Simulation summary

RS-DDH run on Al3As2Sb (P3m1), under biaxial strain of +2% in the (0001) plane, other dimensions fixed finished: calculated smallest direct gap = 1.096 eV
MVS run on Pb4SnTe5 (R-3m), ε_biax = -1% in the (0001) plane finished: calculated smallest direct gap = 1.043 eV; vs measured: Pb0.8Sn0.2Te (alloy, Fm-3m): band gap = 0.21 eV (300 K, p-type, near-surface region, from extrapolation of capacitance curve, electrolyte capacitance-voltage)
SCAN0 run on FScSe (P4/nmm) finished: calculated smallest direct gap = 2.347 eV
DFT (LDA) run on KZrPO5 (C2/c) finished: calculated smallest direct gap = 3.797 eV
evGW0@r2SCAN run on gold(I) iodide (C2/m) finished: calculated smallest direct gap = 2.500 eV
MVS run on Ba3Hf2O7 (I4/mmm) finished: calculated smallest direct gap = 4.492 eV
DFT-HSE06 run on Al2AsP (Pmc21), at the lattice parameters of Al2PSb finished: calculated smallest direct gap = 2.333 eV
WC run on zinc oxide (P3m1), ε_biax = -1.2% in the (0001) plane finished: calculated smallest direct gap = 0.595 eV; vs measured: unstrained ZnO (P63mc): band gap = 3.2 eV (300 K)